First-principles data

Q: What does PET-MAD-S 1.6 (machine-learned potential) give for PbSn2ZnS4 in P4mm?
A: The formation enthalpy is -0.5 eV/atom.

Q: What does MACE-MPA-0 (machine-learned potential) give for monoclinic Sr2IrInO6 in C2/m?
A: The formation enthalpy is -2.0 eV/atom.

Task: estimate the MS1 result for orthorhombic NbV2Ge in Ama2 (remark: doubtful: it includes the strain energy of another functional's geometry).
Answer: formation enthalpy -0.3 eV/atom

Task: estimate the PET-OMAD-S (machine-learned potential) result for Cu3In2Sb in P4/mmm (remark: doubtful: it relaxed to a cell whose proportions differ from the given one's by over 8%).
Answer: formation enthalpy 0.2 eV/atom